1. Al2O3/Si(001) stack, O atom (bonded to 1 Si at 1.80 Å and 2 Al at 1.84 to 1.95 Å; 1.8 Å from the defect's centre; 1.6 Å into the amorphous Al2O3 from the interface) at a Si dangling bond (backed by two Si and one O) (charge +1; 0.1 Å into the Si from the interface) in a stack: HSE06 ΔSCF (remark: atoms' shifts narrowly missed their lab check; one small model of the interface) core-level O 1s binding-energy shift (relative to the mean line inside the amorphous Al2O3 without the defect) 1.16 eV
2. hydroxylated α-Al2O3(0001) slab carrying 15.3 bridging OH groups per square nanometer of surface, O atom (in a molecule with no bond to the surface; bonded to C; accepting 2 H bonds from O) of intact adsorbed tBuCOOH, adsorbate coverage of 0.73 per nm²: HSE06 ΔSCF on r2SCAN+rVV10 geometries (remark: not checked against measurements) core-level O 1s binding-energy shift (relative to O bonded to C in gaseous tBuCOOH) -1.49 eV
3. amorphous indium gallium zinc oxide with an atomic ratio of In:Ga:Zn = 2:1:3, O atom (of a hydroxyl; neighbours Zn at 1.93 Å (which has 5 O), In at 2.10 Å (6 O); H at 0.973 Å; 0.97 Å from the defect) at interstitial H (charge +1; as a hydroxyl; nearest metals Zn at 2.6 Å, Ga at 2.8 Å, In at 2.8 Å, In at 2.8 Å and Ga at 2.9 Å): r2SCAN ΔSCF (remark: a learned potential made the glass; includes a lasting rearrangement of the glass; without the cell's charged background, about 0.2 eV higher per unit of positive charge) core-level O 1s binding-energy shift (relative to its element's mean in the defect-free film) 0.53 eV
4. hydroxylated hexagonal La2O3(0001), with 10.0 OH per nm², surface O atom (bonded to 2 H and 2 La; donating an H bond to F, donating an H bond to O; 0.2 Å above the adsorbate-free surface's top heavy atom) beside the adsorbed product of the step O-H* + WF6 → O-WF5* + HF, coverage 0.83 per nm²: HSE06 ΔSCF on r2SCAN+rVV10 geometries (remark: its lab check passed, but had no case like this; one of several forms of this termination; the surface is metastable, as it has a lower form; the substrate's O line converged slowly; the product may have lower forms; a little less sure, as it converged slowly) core-level O 1s binding-energy shift (relative to the substrate's own line) 4.12 eV
5. bare monoclinic ZrO2(-111), O atom (in C4H9O; bonded to C, and to Zr of the surface; accepting an H bond from O) of reacted tBuOH (split into C4H9O (on Zr) and H (on O)), coverage 0.75 per nm²: HSE06 ΔSCF on r2SCAN+rVV10 geometries (remark: not checked against measurements; other products may be lower) core-level O 1s binding-energy shift (relative to O bonded to H and C in gaseous tBuOH) -2.63 eV
6. OSiMe3- and OH-terminated amorphous SiO2 (2.1 and 2.1 per nm², respectively), O atom (in C11H20O2; bonded to H and C; donating an H bond to O) of reacted 2,2,6,6-tetramethyl-3,5-heptanedione (enol) (turned into C12H23O2 (with CH3 from the slab, on Si)), adsorbate coverage of 0.69 per nm²: HSE06 ΔSCF on r2SCAN+rVV10 geometries (remark: not checked against measurements; one small patch, and a learned potential made the glass; the surface is metastable, as it has a lower form; other products may be lower) core-level O 1s binding-energy shift (relative to O bonded to H and C in gaseous Hthd) -0.90 eV
7. amorphous In-Zn oxide (In:Zn = 2:1), O atom (of a hydroxyl; neighbours In at 2.17 Å (which has 6 O), In at 2.23 Å (6 O); H at 0.986 Å; 0.99 Å from the defect) at interstitial H (charge -1; as a hydroxyl; nearest metals Zn at 2.5 Å, In at 2.6 Å, In at 2.6 Å, Zn at 2.7 Å and In at 2.9 Å): LAK ΔSCF on r2SCAN geometries (remark: a learned potential made the glass; it may ionize in a larger cell; metals trap two of the electrons, and in HSE06 such forms are almost never as stable as charge +1; includes a lasting rearrangement of the glass; without the cell's charged background, about 0.2 eV higher per unit of positive charge) core-level O 1s binding-energy shift (relative to its element's mean in the defect-free film) 1.33 eV
8. amorphous GaZnO_x (Ga/Zn = 1/1), O atom (neighbours Ga at 1.80 Å (which has 4 O), Zn at 1.91 Å (4 O), Zn at 1.95 Å (5 O)), defect-free quenched configuration #6: LAK ΔSCF on r2SCAN geometries (remark: not checked against measurements; a learned potential made the glass) core-level O 1s binding-energy shift (relative to its element's mean in the defect-free film) -0.51 eV